Computed values

BEEF-vdW run on HgZn₆S₇ (R3m) finished: electron effective mass m* = 0.18 m_e
DFT (r2SCAN) run on BaCaHgAs₂ (Cmc2₁) finished: electron effective mass m* = 0.13 m_e
DFT (PBEsol) run on AgAlSiTe4 (I-4), +2.4% uniaxial strain along [001] finished: electron effective mass m* = 0.40 m_e
DFT (PBEsol) run on SrYAgSe3 (Cmcm) finished: electron effective mass m* = 0.73 m_e